Computed values

* Ir2CoNi (I4/mmm): MACE-MPA-0 (machine-learned potential) bulk modulus 298 GPa
* GaAl3P3As, (11-20) film, about 10 Å thick (on the ordered crystal's own axes), with Sb for the outermost As: optPBE-vdW ionization potential 5.6 eV
* InGa5BAs7 (R3m): PET-OMAD-S (machine-learned potential) shear modulus (Hill average) 35.34 GPa, Young's modulus (Hill average) 90.20 GPa, elastic constant C11 116.4 GPa, elastic constant C12 43.88 GPa, elastic constant C13 35.26 GPa, elastic constant C33 144.8 GPa
* YSc5AlN7 (Cm), V_Sc (q = 0) (site 3 of 5), 42-site supercell, all Δμ = 0 relative to the elemental phases: HSE06 (remark: doubtful: it includes the strain energy of another functional's geometry) formation energy 11.0 eV
* Co3Ga2 (P4/mmm), (110) surface, 4.0 Å film: PBEsol+DMFT calculated band gap 0.0 eV
* AgAl4(1 0 1) surface (I4/mmm), 8.5 Å slab: r2SCAN surface energy 1.0 J/m²
* wurtzite AlAs (P63mc), (11-20) surface, 6.0 Å film: r2SCAN mean distance to the nearest neighbour 2.426 Å, distance between the film's outermost nuclei 4.401 Å, shortest distance between two atoms 2.399 Å
* AgBiTe2 (R-3m), P substituting for Te, 1 in 14: SevenNet-0 (machine-learned potential) substitution energy 0.8 eV